Simulation summary

CoFeGaSi (space group F-43m)
functional: r²SCAN
lowest q = 0 optical phonon frequency ν_opt (minus sign if imaginary): 251.1 cm^-1